Computed values

compound  symmetry  system  functional  remark  result
amorphous InGaZnO4 of low density (4.75 g/cm³)  -  O atom (bonded to 2 In and 1 Ga; 2.83 Å from the defect) at an O vacancy holding one H (charge +1; as H on metal; the missing O was bonded to 2 Ga and 1 Zn; nearest metals Ga at 1.7 Å, Ga at 1.9 Å, Zn at 2.3 Å, Ga at 3.6 Å and In at 3.8 Å)  LAK on r²SCAN geometries  such values missed their lab check; a learned potential made the glass  ¹⁷O NMR quadrupolar coupling parameter C_Q 4.85 MHz
the gas-phase dissociative ionization e⁻ + Si(SH)2 → Si(SH) + SH⁺ + 2 e⁻  -  -  B2GP-PLYP-D3(BJ)//ωB97X-D3(BJ)  not checked against measurements  thermochemical reaction threshold ΔE(0 K) 13.80 eV
gaseous LaF  -  name: lanthanum monofluoride  binary-encounter-Bethe (BEB) theory on Hartree-Fock orbitals with an ωB97M-V threshold  not checked against measurements; its ionization threshold is unsure; Hartree-Fock's electronic state may differ from DFT's; spin-contaminated  total electron-impact ionization cross section at the peak 8.47 Å²; electron energy at the ionization cross section maximum 46 eV
cubic Ta  Im-3m, #229  interstitial Cu (Cu_i) diffusion  r²SCAN  not checked against measurements; activation energies built on it missed their lab check  migration energy for three-dimensional diffusion 0.03 eV